Calculated properties

| formula | space group | case | functional | remark | mean electron effective mass [electron masses] |
|---|---|---|---|---|---|
| gallium(II) telluride | - | isolated sheet | LDA | - | 0.29 |
| cubic lanthanum aluminum oxide | Pm-3m | -1.5% uniaxial strain along [110] | PBE+D4 | - | 0.54 |
| α-cesium tin triiodide | - | - | r²SCAN | - | 0.10 |
| Rb2AgInF6 | Fm-3m | - | r²SCAN | - | 0.46 |
| WCrSe4 | P-6m2 | - | GGA-PBE | - | 1.42 |
| HfSiO4 | Cmmm | - | GGA-PBE | - | 0.51 |
| SnGeSeTe | Pmc21 | - | rev-vdW-DF2 | doubtful: the gap is so narrow that the bands may be inverted | 0.19 |
| octalithium plumbate | R-3 | +1.6% uniaxial strain along [0001] | GGA-PBE | - | 0.67 |
| SrPbZr2O6 | I-42m | - | AM05 | - | 0.50 |
| InAlO3 | R3c | +3% biaxial strain in the (0001) plane | GGA-PBE | - | 0.24 |
| YHf2TaO8 | I-4 | - | r²SCAN | - | 1.91 |
| titanium orthosilicate | Pnc2 | -3% biaxial strain in the (001) plane, other dimensions held | GGA-PBE | - | 2.23 |